Calculated properties

trigonal Mg1 O3 Zn2 [P3m1], neutral zinc vacancy defect (site 2 of 2), biaxial ε_∥ = +0.75% in (0001) ({111} in cubic indices), 24 atoms/cell, μ_i from the pure elements; PET-OMat-S (machine-learned potential); E_form 5.46 eV